compound	symmetry	system	functional	result	experimental value
Rh4Sb3Te5	R3	-	r2SCAN	volume 22.5 Å³ per atom	-
two-layer pseudowollastonite (CaSiO3)	C2/c	-	r2SCAN	density 2.92 g/cm³; energy above competing phases 17 meV/atom; cohesive energy 6.31 eV/atom	density = 2.91 g/cm³ (pseudowollastonite)
PbHf6O13	P-1, #2	-	r2SCAN	magnetic moment 0.00 μB per atom	-
Ta13O33	P2/m	-	r2SCAN	volume 12.3 Å³ per atom	-
Rh2ZnAl	Fm-3m, #225	(3 3 1) surface plane	r2SCAN	work function 4.60 eV	-
InTi2(PO4)3	R-3c, #167	-	HSE06	magnetic moment 0.00 μB per atom	-
Sr3Cu3Mn2O4S3	P2, #3	-	r2SCAN+U	calculated band gap 0.00 eV	-
Ag2HgGeTeSe3	Cm, #8	-	r2SCAN+rVV10	shear modulus 13 GPa; Young's modulus 34 GPa	-
KNa3Sn4O4F12	Pmc2_1, #26	-	HSE06	volume 14.9 Å³ per atom	-
LiAg4F5	I4, #79	-	HSE06	calculated band gap 1.67 eV	-
La6Ac2O10NF	P2/m, #10	-	r2SCAN	density 7.17 g/cm³; energy above competing phases 27 meV/atom; cohesive energy 6.73 eV/atom	-
Ir7Pd3	P-6m2, #187	non-spin-polarized	r2SCAN	density 19.21 g/cm³; cohesive energy 6.19 eV/atom; states at Fermi level 1.14 per eV per atom	-
Mg2Sn7As2Te8	R-3m	-	r2SCAN	magnetic moment 0.00 μB per atom	-
(SF6)(F2)	C2/m, #12	-	HSE06	calculated least direct gap 6.38 eV	-
Mg3CdS4	P-43m, #215	substitutional nitrogen on the sulfur site (N_S)	r2SCAN, against HSE06's band edges	defect's donor level, below the conduction-band bottom 3.10 eV; defect's deepest level, from the nearer band edge 1.17 eV; height of N's acceptor level above the valence-band top 1.17 eV	-
Ta3Ru8Al7	Cmmm, #65	-	r2SCAN	density 9.96 g/cm³; energy above competing phases -1 meV/atom	-
DyRuSi2	Immm, #71	-	r2SCAN	volume 17.6 Å³ per atom	-
paracelsian-type SrGa2Si2O8	-	-	r2SCAN	formation energy -2.78 eV per atom	-
TaVO4	P2/c, #13	-	HSE06	calculated least direct gap 3.01 eV; calculated band gap with spin-orbit coupling 2.98 eV	-
Ni3SbAs	Amm2, #38	-	r2SCAN	shear modulus 47 GPa; Young's modulus 127 GPa	-
Hf3Ti4Nb9Ge8C12	R3m, #160	-	r2SCAN	magnetic moment 0.00 μB per atom	-
Ta4Hg2GaC2	P63/mmc	-	r2SCAN	magnetic moment 0.00 μB per atom	-
Mn4Rh3Te4	R3m	-	r2SCAN	formation energy -0.46 eV per atom	-
antiperovskite Ni3InN	-	(2 1 1) surface plane, non-spin-polarized	r2SCAN	surface energy 1.51 J/m²	-